Calculated properties

At the HSE06 hybrid DFT level, C on Si's site near the interface of SiO2 on 4H-SiC(1-100) (0.3 Å into the 4H-SiC from interface 2, at a site bonded to 3 C + 1 O) (remark: one site in one model) shows a net spin magnetic moment in charge state -2 of 0.00 μ_B, a shortest interatomic distance from the C atom to a bonded neighbor, C, charge state -2 of 1.605 angstrom and an intrinsic atomic orbital charge, C atom, q = -2 of -0.26 e.